Calculated properties

Crystal, Symmetry, System, Functional, Remark, Result
tetragonal SnZn5Si, "P4/mmm, tetragonal", -, vdW-DF, -, formation energy 0.16 eV per atom
rhombohedral LuFrSe2, "R-3m, rhombohedral", -0.8% biaxial strain in the (10-10) plane, DFT (r2SCAN), without LO-TO splitting, highest zone-center phonon frequency 171 cm⁻¹
monoclinic PtHf2Se3Te3, "Cm, monoclinic", "-3% uniaxial strain along [010], other dimensions held", r2SCAN+D3(BJ), without LO-TO splitting, highest zone-center phonon frequency 224 cm⁻¹
monoclinic GaAlCu2Cl8, "C2, monoclinic", -, Hartree-Fock, doubtful: it relaxed to a cell whose proportions differ from the given one's by over 8%, bulk modulus 3 GPa
trigonal Zn3CdTe4, "P3m1, trigonal", -, optB88-vdW, -, computed smallest direct gap 0.777 eV
hexagonal In3Ti4, "P6/mmm, hexagonal", -, DFT (r2SCAN), -, volume 19.0 Å³ per atom
HfRu2In, Immm, -, MACE-MPA-0 (machine-learned potential), -, volume 16.9 Å³ per atom
monoclinic KClF2, "C2/m, monoclinic", -, DFT-PBEsol, doubtful, hole mass (harmonic mean over directions) 3.367 m_e
tetragonal CdNaCsSe2, "I-4m2, tetragonal", -, DFT-PBEsol, doubtful, mean electronic relative permittivity 5.454; long-wavelength refractive index (mean over directions) 2.335
rhombohedral Mg2Be2Se3Te, "R3m, rhombohedral", -1% uniaxial strain along [1-100], DFT-PBEsol, without LO-TO splitting, highest zone-center phonon frequency 545 cm⁻¹
trigonal W2HfC3, "P-3m1, trigonal", -, DFT-PBEsol, -, "elastic constant C33 534.1 GPa; elastic constant C44 235.0 GPa; Drude plasma energy (mean over directions) 5.747 eV; Drude plasma energy (in the basal plane) 5.795 eV; Drude plasma energy (along c) 5.649 eV; resistivity times mean free path, ρλ (mean over directions) 8.812 10⁻¹⁶ Ω m²"
orthorhombic ZrHf2Ba3O9, "Cmmm, orthorhombic", -, SCAN, doubtful: it includes the strain energy of another functional's geometry, formation energy -3.74 eV per atom
tetragonal AlIn2N3, "I-4m2, tetragonal", +0.75% biaxial strain in the (001) plane, hybrid DFT (HSE06), -, computed smallest direct gap 1.539 eV
trigonal Cd2KCsP2, "P-3m1, trigonal", -, DFT-PBEsol, -, mean electron effective mass 0.05 electron masses
orthorhombic ZnNiHf4, "Cmmm, orthorhombic", -, MACE-MPA-0 (machine-learned potential), -, lowest optical phonon at the zone centre (negative if imaginary) -53.85 cm⁻¹
AuF2, Cmce, -2% uniaxial strain along [001], HISS, -, computed band gap 0.00 eV